Fe₂BiLaO₆ (space group R32, #155) by DFT-PBEsol (remark: doubtful: the cell and its end members may not have kept one structure) => ΔE_mix vs. R3̄c LaFeO₃ and R3̄c BiFeO₃ -2.079 meV per atom